- KLaZr₂O₆ in P4/mmm: mBEEF calculated band-gap energy 3.59 eV
- Sn₂Pb₂S₃Se in Pmmm: HISS+SOC calculated band-gap energy 0.00 eV
- NbRuIrMo in Pmmm, on the lattice of NbRuIrCo: DFT-HSE06 calculated band-gap energy 0.00 eV
- W₃Ni₂ in C2/m: DFT (LDA) calculated band-gap energy 0.00 eV
- KNaRbIrH6 in F-43m: DFT-PBEsol calculated band-gap energy 3.50 eV
- LaTlSTe in R3m: DFT-PBEsol calculated band-gap energy 1.31 eV
- SnPb₅S₆ in P3̄1m: DFT-r2SCAN calculated band-gap energy 0.00 eV
- BaSi₂ in P4₃32: SOGGA calculated band-gap energy 0.00 eV [experiment: BaSi2 (Pnma): band gap 1.3 eV]